First-principles data

| Formula | Space group | Method | Remark | Formation energy referenced to the Cm phases of Nb$_{3}$ReSe$_{8}$ and Sn$_{3}$ReSe$_{8}$ [meV per atom] |
|---|---|---|---|---|
| NbSn2ReSe8 | No. 8 | rev-vdW-DF2 | doubtful: the cell and its end members may not have kept one structure | 70.10 |